With PBEsol+DMFT, we obtain for the (110) surface of Zr5Fe4Rh [P4/mmm] (4.5 Å thick film) a computed band gap of 0.00 eV. Calculations on GeBiTe3 [P-31m] with B1WC yield a computed band gap of 0.93 eV.